Simulation summary

At the PBEsol+D3 level, CuAlTe2 in P42/m shows an electron effective mass of 0.57 m_e.
At the r2SCAN level, IrTeBr in P3m1, trigonal shows an electron effective mass of 1.03 m_e.
At the TASK level, NiPt₃O₈ in P3̄m1, trigonal (+2.25% biaxial strain in the (0001) plane) (remark: doubtful) shows an electron effective mass of 3.51 m_e.
At the LDA level, HgAlNO in Pmma, orthorhombic shows an electron effective mass of 0.57 m_e.
According to LDA, Mg₂PbCl₆ in P3̄1m, trigonal (+3% biaxial strain in the (0001) plane, other dimensions held) has an electron effective mass of 0.86 m_e.
According to PBEsol, LaBi₄ScO₉ in Cm, monoclinic has an electron effective mass of 0.43 m_e.
According to HSE06, ordered CsHgBrI₁.₅Cl₀.₅ in Pm, monoclinic (remark: doubtful: it relaxed to a cell whose proportions differ from the given one's by over 8%) has an electron effective mass of 0.54 m_e.
At the r2SCAN+D3(BJ) level, face-centered cubic argon shows an electron effective mass of 0.57 m_e. Experiment gives it an electron mass of 0.5 m_e (solid, from Wannier series of Xe impurity, impurity exciton spectra).
At the PBEsol level, LaYO₃ (lanthanum yttrium oxide) in P6̄m2, hexagonal (+1.6% biaxial strain in the (0001) plane) shows an electron effective mass of 0.52 m_e.
According to PBEsol, InAlO₃ in R3c, rhombohedral (-0.5% biaxial strain in the (0001) plane) has an electron effective mass of 0.29 m_e.
According to PBEsol, BaMgF₄ (barium magnesium fluoride) in Cmcm, orthorhombic (+2% uniaxial strain along [010]) has an electron effective mass of 0.50 m_e.
At the rVV10 level, C₁₄H₈Fe₂N₆O₄S₄ in P1̄, triclinic (at 2 GPa) (remark: doubtful) shows an electron effective mass of 5.87 m_e.
According to GLLB-SC, ZnSnAsP in I2₁2₁2₁, orthorhombic (+2.4% uniaxial strain along [100]) has an electron effective mass of 0.05 m_e.
At the WC level, K₅AuCl₄ in C2/m, monoclinic (remark: doubtful) shows an electron effective mass of 0.59 m_e.
At the MS0 level, ordered SnSe₀.₅Te₀.₅ in Cm, monoclinic (+1% uniaxial strain along [100]) (remark: doubtful: the gap is so narrow that the bands may be inverted) shows an electron effective mass of 0.18 m_e.
According to r2SCAN, Ti₃Si₄C₇ in R3m, rhombohedral (+1.6% biaxial strain in the (0001) plane) (remark: doubtful) has an electron effective mass of 0.83 m_e.
According to HSE06, Y₂Se₃ (yttrium(III) selenide) in P3̄m1, trigonal has an electron effective mass of 0.38 m_e.
At the PBEsol level, SrTa₄O₁₁ in P6₃22, hexagonal (+1% uniaxial strain along [1-100]) shows an electron effective mass of 2.07 m_e.
According to rev-vdW-DF2, ordered SiS₁.₅Se₀.₅ in P1̄, triclinic (P-1 order with 50% unlike pairs) has an electron effective mass of 0.89 m_e.
At the PBEsol level, TlAsP₂O₆ in P2₁, monoclinic (remark: doubtful) shows an electron effective mass of 4.44 m_e.
At the r2SCAN+rVV10 level, YGaI₂Cl₂ in P1̄, triclinic (+1% biaxial strain in the (001) plane) (remark: doubtful) shows an electron effective mass of 1.34 m_e.
According to vdW-DF-C09, Zr₃PtS₆Se₂ in P3m1, trigonal has an electron effective mass of 0.57 m_e.
At the PBEsol level, CdAl2O4 in Imma shows an electron effective mass of 0.29 m_e.
At the r2SCAN level, Rb₂YBiS₄ in P2/m, monoclinic shows an electron effective mass of 0.42 m_e.
At the PBEsol level, SrLi₂SiTe₄ in I222, orthorhombic shows an electron effective mass of 0.31 m_e.
According to PBEsol, Mg2VO3 in Immm (+1% uniaxial strain along [010]) has an electron effective mass of 0.38 m_e.
At the PBEsol level, β-NaFeO2-type zinc germanium nitride (-1% uniaxial strain along [001]) shows an electron effective mass of 0.19 m_e.
At the AM05 level, Mn4Si7 in P-4c2 (+0.8% uniaxial strain along [001]) (remark: doubtful) shows an electron effective mass of 4.98 m_e.
According to optPBE-vdW, LaVSe₄ in I4₁/a, tetragonal has an electron effective mass of 1.67 m_e.
According to mBJ, AgAlTe2 in I-42d (-1.5% biaxial strain in the (100) plane) has an electron effective mass of 0.18 m_e.
According to vdW-DF2, BaSr2Mg3O6 in C2 (+4.5% shear strain between [100] and [010]) has an electron effective mass of 0.40 m_e.
According to r2SCAN, CsLi₂Br₃ in P4̄m2, tetragonal has an electron effective mass of 0.37 m_e.